Calculated properties

Mode I cleavage on (11-22) in aluminum nitride (AlN) (space group No. 186) (wurtzite, corrugated split, halves interlocked by 0.31 Å, Al-terminated and N-terminated faces) was studied in r2SCAN (remark: may depend on the slab's thickness; this cut was chosen for its relaxed work, and a flat one may break fewer bonds), where its rigid separation energy (rigidly separated, far apart) equals 8.883 J/m².